| formula | symmetry | system | theory | remark | result |
|---|---|---|---|---|---|
| MnAuZn6 | P4/mmm | - | HSE06 | - | density of states within about 0.4 eV of the Fermi level 0.230 states/eV per atom; spin polarisation near the Fermi level -12.42 %; shear modulus (Hill average) 31.59 GPa; Young's modulus (Hill average) 84.43 GPa; elastic constant C11 137.0 GPa; elastic constant C12 38.21 GPa |
| La₂Rh₃Co₂B₄ | Fmmm, no. 69 | neutral V_La, 33-atom cell, from the pure elements | WC | doubtful: it includes the strain energy of another functional's geometry | defect formation energy 3.34 eV |
| CsSrF3 | R-3c | neutral Li interstitial, 30-atom cell, from the pure elements | r2SCAN+D3(BJ) | - | defect formation energy 1.67 eV |
| La₅Si₃O | P6₃/mcm, no. 193 | - | BLYP | - | density of states within about 0.4 eV of the Fermi level 0.668 states/eV per atom |
| spinel CdIn2O4 | Fd-3m | - | LAK | - | computed widest gap near the Fermi level 1.618 eV; computed gap between filled and empty levels 1.618 eV |
| ThOHCl | R3̄m, no. 166 | neutral V_Cl, 32-atom cell | rVV10 | - | net spin moment of the cell 1 μB; largest spin moment on one atom 0.055 μB |
| YCoGa | P31m, no. 157 | Al_Ga, 1 in 9 | r2SCAN+SOC | doubtful: it includes the strain energy of another functional's geometry | substitution energy -0.11 eV |
| Fe₉Se₂S₆ | I4/mmm, no. 139 | - | SOGGA | - | density of states within about 0.4 eV of the Fermi level 0.995 states/eV per atom; spin polarisation near the Fermi level -52.81 %; largest spin moment on one atom 1.113 μB |
| GaMoO4F | P4/nmm | (001) surface, 8.0 Å film | LDA | - | ionization potential 8.25 eV |
| TaNbMoP3 | Cm | - | r2SCAN | - | volume 15.4 Å³ per atom |
| Nb8Ni | I4/mmm | - | r2SCAN+rVV10 | - | volume 17.1 Å³ per atom |
| CdZn₃Se₂Te₂ | R3m, no. 160 | neutral V_Se (next to 4 Zn), 32-atom cell | HSE06 | - | computed widest gap near the Fermi level 1.548 eV; computed gap between filled and empty levels 1.548 eV |